Calculated properties

With DD-PBE0 on HSE06 geometries, we obtain for W on Hf's site in monoclinic HfO2 (space group P21/c) (charge -2, spin 1, about C1 symmetry, nucleus: Hf with 7 O at 2.01 to 2.27 Å, 3.19 Å from the atom with the most spin) (remark: this charge is never the stable one) a net spin on the atom (in its Voronoi cell) of 0.001 electrons.
With r2SCAN on HSE06 geometries, we obtain for C on N's site next to a vacancy of N in β-Si3N4 (space group P63/m) (charge -1, spin 1/2, on the N site with 3 Si at a mean 1.73 Å and the N site with 3 Si at a mean 1.74 Å, about Cs symmetry, nucleus: C with 3 Si at 1.78 Å, part of the defect, 2.87 Å from the atom with the most spin) a net spin on the atom (in its Voronoi cell) of 0.007 electrons.
Calculations on a substitutional Mn impurity at the Si site in 4H-silicon carbide (4H polytype, charge 0, spin 3/2, on the hexagonal site of Si, about C3v symmetry, nucleus: Si with 4 C at 1.88 to 1.89 Å, 3.09 Å from the atom with the most spin, mean of 6 alike) with PBEsol on HSE06 geometries (remark: may be spin-contaminated) yield a net spin on the atom (in its Voronoi cell) of 0.013 electrons.
With DD-PBE0 on HSE06 geometries, we obtain for a substitutional Sn impurity at the Si site complexed with a native O interstitial in low quartz (silica) (charge +1, spin 1/2, about C1 symmetry, nucleus: Si with 4 O at 1.58 to 1.74 Å, 2.32 Å from the atom with the most spin) a net spin on the atom (in its Voronoi cell) of -0.001 electrons.
Calculations on a substitutional C impurity complexed with a single vacancy in diamond cubic silicon (space group Fd-3m, no. 227) (charge +1, spin 1/2, about C3v symmetry, nucleus: Si with 3 Si at 2.34 to 2.37 Å, 4.34 Å from the atom with the most spin, mean of 3 alike) with HSE06 (remark: sensitive to the k-mesh) yield a net spin on the atom (in its Voronoi cell) of 0.009 electrons and a net p spin on the atom (in its PAW sphere) of 0.003 electrons.
With HSE06, we obtain for a substitutional Al impurity at the Sn site in cassiterite (tin dioxide) (charge +1, spin 1, about C1 symmetry, nucleus: Sn with 6 O at 2.03 to 2.23 Å, 2.23 Å from the atom with the most spin) a net spin on the atom (in its Voronoi cell) of -0.006 electrons, a net s spin on the atom (in its PAW sphere) of -0.003 electrons, a net p spin on the atom (in its PAW sphere) of -0.006 electrons, a net d spin on the atom (in its PAW sphere) of -0.002 electrons and a net f spin on the atom (in its PAW sphere) of 0.001 electrons.